Simulation summary

compound	theory	e-beam energy at the onset of atomic displacement [keV]	Frenkel energy [eV]	recombination barrier [eV]	relaxation volume ΔV per pair [Å3]
Tl knocked out of GaAs at −0.2% strain	VASP (LDA)	678	5.05	0.248	-3.59